Simulation summary

According to r2SCAN+rVV10 with HSE06 band edges, HgCdTe2(001) (P-4m2) [zincblende (100)] on top of SnSe2(0001) (P-3m1) has a valence offset (film less substrate) of 1.17 eV and a conduction offset (film less substrate) of 0.331 eV.

At the r2SCAN+rVV10 with HSE06 band edges level, Hf2N2S(0001) (P-3m1) on top of Na3Sb(0001) (P63/mmc) shows a valence offset (film less substrate) of -1.73 eV and a conduction offset (film less substrate) of -0.866 eV.

At the r2SCAN+rVV10 with HSE06 band edges level, R-3m KHoS2(10-14) on P63mc BeO(10-10) (remark: 4f levels left out) shows a valence offset (film less substrate) of 2.26 eV and a conduction offset (film less substrate) of -4.16 eV.

At the r2SCAN+rVV10 with HSE06 band edges level, GaSb(110) (F-43m) on top of ZnF2(110) (P42/mnm) shows a valence offset (film less substrate) of 4.97 eV and a conduction offset (film less substrate) of -0.574 eV.

At the r2SCAN+rVV10 with HSE06 band edges level, CuScO2(11-22) (P63/mmc) on top of Sr2Nb2O7(010) (Cmc21) shows a valence offset (film less substrate) of 2.75 eV and a conduction offset (film less substrate) of 2.35 eV.

At the r2SCAN+rVV10 with HSE06 band edges level, P-4m2 Ga2AsP(001) [zincblende (100)] on Pnma Sr2Sn(001) shows a valence offset (film less substrate) of -0.751 eV and a conduction offset (film less substrate) of 0.482 eV.

At the r2SCAN+rVV10 with HSE06 band edges level, Xe(110) (Fm-3m) on top of LaCuOSe(100) (P4/nmm) shows a valence offset (film less substrate) of -3.88 eV and a conduction offset (film less substrate) of 0.461 eV.

At the r2SCAN+rVV10 with HSE06 band edges level, BeO(11-20) (P63mc) on top of ScPtSb(100) (F-43m), lattice match 2 shows a valence offset (film less substrate) of -5.28 eV and a conduction offset (film less substrate) of 3.54 eV.

At the r2SCAN+rVV10 with HSE06 band edges level, MgCl2(0001) (P-3m1) on top of Ca2Pt3O8(0001) (R-3m) shows a valence offset (film less substrate) of -4.73 eV and a conduction offset (film less substrate) of -0.690 eV.

At the r2SCAN+rVV10 with HSE06 band edges level, P-3m1 MgI2(01-11) on F-43m GaAs(100), fit 4 shows a valence offset (film less substrate) of -1.59 eV and a conduction offset (film less substrate) of 1.24 eV.

At the r2SCAN+rVV10 with HSE06 band edges level, BaO(100) (Fm-3m) on top of BeS(100) (F-43m) shows a valence offset (film less substrate) of 0.840 eV and a conduction offset (film less substrate) of -0.0122 eV.

At the r2SCAN+rVV10 with HSE06 band edges level, As2Se3(010) (P21/c) on top of ScPtSb(110) (F-43m) shows a valence offset (film less substrate) of -0.846 eV and a conduction offset (film less substrate) of 0.341 eV.